Computed values

Within transition-state theory on optB88-vdW//r2SCAN+rVV10, W(CO)6 adsorbed on a full inhibitor layer of butanethiol (bound by BuSH → C4H9S* + ½ H2; 6.1 per nm²), less one molecule per cell, on pristine W(110) (lateral cell area: 1.48 nm²) (remark: not checked against measurements; the reference layer relaxed to a lower form; with estimated vibrations) is found to have a Arrhenius activation energy of molecular desorption (250 °C) of 0.61 eV, a log10 of the rate constant of molecular desorption in s⁻¹ (150 °C) of 9.2, a log10 of the rate constant of molecular desorption in s⁻¹ (250 °C) of 10.6 and a log10 of the rate constant of molecular desorption in s⁻¹ (350 °C) of 11.6.

The reaction O-H* + HfCpCl3 → O-Hf(C5H5)Cl2* + HCl (HfCpCl3 = trichloro(cyclopentadienyl)hafnium) at a full inhibitor layer of butanethiol (bound by BuSH + OH* → C4H9S* + H2O; 3.3 per nm²), less one molecule per cell, on OH-terminated amorphous HfO2 (6.7 OH nm⁻²) (surface cell area 1.19 nm², p = 10 Pa) was studied in transition-state theory on HSE06-D3(BJ)//r2SCAN+rVV10 (remark: not checked against measurements; one patch of a glass that a learned potential made; with estimated vibrations), where its Arrhenius activation energy of the reaction from the adsorbed state (250 °C) equals 0.99 eV, its log10 of the rate constant of the reaction from the adsorbed state in s⁻¹ (250 °C) equals 3.6, its log10 of the reverse rate constant in s⁻¹ (250 °C) equals 9.7, its Arrhenius activation energy of desorption of the gaseous product (250 °C) equals 0.31 eV, its log10 of the rate constant of desorption of the gaseous product in s⁻¹ (250 °C) equals 12.1 and its log10 of the reaction probability per collision (250 °C) equals 0.0.

Within RPBE//r2SCAN+rVV10, the reaction MoO2Br* + H2 → MoHO2* + HBr on TiN(111) with a full O overlayer on the next-layer N sites, a third of it H-terminated, carrying O-MoO2Br* from MoO2Br2 + O-H* → O-MoO2Br* + HBr (lateral cell area: 0.93 nm²) (remark: not checked against measurements; a structure isn't fully relaxed) is found to have a reaction energy (from the separated reactants to the adsorbed products) of 1.21 eV, a reaction energy (from the separated reactants to the separated products) of 1.19 eV and a desorption energy of the gaseous product of -0.02 eV.

The reaction Si-H* + Ru(PhEt)(Et-chd) → Si-Ru(PhEt)(Et-chd·H)* (Ru(PhEt)(Et-chd) = (1-ethyl-1,4-cyclohexadiene)(ethylbenzene)ruthenium) on α-cristobalite SiO2(101) surface with 4.9 Si-H groups per nm² (surface cell area 1.63 nm², p = 10 Pa) was studied in transition-state theory on rev-vdW-DF2//r2SCAN+rVV10 (remark: this method missed its lab check on sticking probabilities; a lower path may exist; the product can fall back, so it assumes a further step that takes 1 s; with estimated vibrations), where its log10 of the net rate per site in s⁻¹, ignoring competing reactions (150 °C) equals -13.5, its log10 of the net rate per site in s⁻¹, ignoring competing reactions (250 °C) equals -11.2, its log10 of the net rate per site in s⁻¹, ignoring competing reactions (350 °C) equals -11.2 and its log10 of the net rate per site in s⁻¹, ignoring competing reactions (450 °C) equals -11.5.

The reaction Ru(tmm)(CO)3 → Ru(tmm)(CO)2* + CO* (Ru(tmm)(CO)3 = tricarbonyl(trimethylenemethane)ruthenium) at a full inhibitor layer of isopropanol (bound by iPrOH → C3H7O* + ½ H2; 3.4 per nm²), less one molecule per cell, on bare Cu(111) (1.48 nm² cell) was studied in rev-vdW-DF2//r2SCAN+rVV10 (remark: not checked against measurements; the inhibitors move aside, over an unknown barrier; the top may be a constrained point on the way into the layer), where its transition-state energy (relative to the separated reactants) equals 0.39 eV and its shift of the transition-state energy by the inhibitor (inhibited less uninhibited surface, each at its best site) equals 0.44 eV.

The reaction Ru(acac)3 → C15H20O6Ru* + H* (by C-H scission; Ru(acac)3 = tris(acetylacetonato)ruthenium) on disordered RuO2 layer on Ru(0001), with 3.8 OH per nm² (a model of ruthenium's native oxide) (1.57 nm² cell) was studied in r2SCAN+rVV10 (remark: not checked against measurements; a product has no bond to the surface, and might desorb; one patch of a glass that a learned potential made), where its reaction energy (from the separated reactants to the adsorbed products, with the surface annealed) equals -1.19 eV.

The reaction Rh(acac)3 → C15H20O6Rh* + H* (by C-H scission; Rh(acac)3 = tris(acetylacetonato)rhodium) on bare Ru(0001) (1.57 nm² cell, gas at 10 Pa) was studied in transition-state theory on r2SCAN+rVV10 (remark: this method missed its lab check on sticking probabilities; assumes that the H is carried off; crowded by its periodic images; the adsorbed molecule has a nearly broken bond; with estimated vibrations), where its log10 of the net rate per site in s⁻¹, ignoring competing reactions (150 °C) equals 0.7, its log10 of the net rate per site in s⁻¹, ignoring competing reactions (250 °C) equals 3.0, its log10 of the net rate per site in s⁻¹, ignoring competing reactions (350 °C) equals 3.9 and its log10 of the net rate per site in s⁻¹, ignoring competing reactions (450 °C) equals 4.0.